{"compound": "amorphous HfO2 surface bearing 6.7 OH groups per nm²", "system": "(cyclopentadienyl)tris(dimethylamido)zirconium adsorbed on a full inhibitor layer of (dimethylamino)trimethylsilane (bound by SiMe3(NMe2) + H* → SiC3H9* + C2H7N; 2.5 per nm²), in-plane cell area 1.19 nm²", "method": "ωB97M-V//r²SCAN+rVV10", "remark": "not checked against measurements; one patch of a glass that a learned potential made", "adsorption energy of the intact molecule, negative when bound [eV]": -0.92}
{"compound": "amorphous SiO2 surface bearing 4.1 OH groups per nm²", "system": "trimethylgallium adsorbed on a full inhibitor layer of (dimethylamino)trimethylsilane (bound by SiMe3(NMe2) + H* → SiC3H9* + C2H7N; 2.8 per nm²), less one molecule per cell,, in-plane cell area 1.45 nm²", "method": "optB88-vdW//r²SCAN+rVV10", "remark": "not checked against measurements; one patch of a glass that a learned potential made; the slab has a lower form", "adsorption energy of the intact molecule, negative when bound [eV]": -0.69}
{"compound": "bare Ru(0001)", "system": "reaction [C3H5O]* + Ru(tmm)(CO)3 → [C3H5O]Ru(tmm)(CO)2* + CO (Ru(tmm)(CO)3 = tricarbonyl(trimethylenemethane)ruthenium) at a full inhibitor layer of acetone (bound by acetone → C3H5O* + ½ H2; 4.4 per nm²), less one molecule per cell,, 1.57 nm² cell, gas at 10 Pa", "method": "transition-state theory on optB88-vdW//r²SCAN+rVV10", "remark": "not checked against measurements; a lower path may exist; a product has no bond to the surface, and might desorb; from a constrained structure, not a true saddle; the product can fall back, so it assumes a further step that takes 1 s; the top may be a constrained point on the way into the layer; with estimated vibrations", "log10 of the net rate per site in s⁻¹ at 150 °C, ignoring competing reactions": -7.9, "log10 of the net rate per site in s⁻¹ at 250 °C, ignoring competing reactions": -9.1, "log10 of the net rate per site in s⁻¹ at 350 °C, ignoring competing reactions": -8.3}
{"compound": "bare TiN(100)", "system": "Mo(CO)6 adsorbed on a full inhibitor layer of 2,2,6,6-tetramethyl-3,5-heptanedione (enol) (bound by Hthd → C11H19O2* + ½ H2; 1.7 per nm²), less one molecule per cell,, 1.78 nm² cell", "method": "optB88-vdW//r²SCAN+rVV10", "remark": "not checked against measurements; its electronic state is in doubt", "adsorption energy of the intact molecule, negative when bound [eV]": -1.45}
{"compound": "bare W(110)", "system": "reaction Ru(acac)3 → C15H20O6Ru* + H* (by C-H scission; Ru(acac)3 = tris(acetylacetonato)ruthenium), 1.48 nm² cell", "method": "r²SCAN+rVV10", "remark": "this method missed its lab check on barriers; a lower path may exist; crowded by its periodic images", "transition-state energy referenced to the reactants at infinite separation [eV]": -5.78}
{"compound": "Cu (111), bare", "system": "reaction HfCp2Me2 → HfC11H13* + CH3* (HfCp2Me2 = bis(cyclopentadienyl)dimethylhafnium) at a full inhibitor layer of pyridine (bound by pyridine → C5H4N* + ½ H2; 4.7 per nm²), less one molecule per cell,, 1.48 nm² surface unit cell, gas-phase pressure of 10 Pa", "method": "transition-state theory on r²SCAN+rVV10", "remark": "not checked against measurements; a surface atom is drawn up, over an unknown barrier; from a constrained structure, not a true saddle; with estimated vibrations", "log10 A (s⁻¹), reaction from the adsorbed state, 250 °C": 12.0, "decadic logarithm of the rate coefficient in s⁻¹ for reaction out of the adsorbed state at 250 °C": -24.2}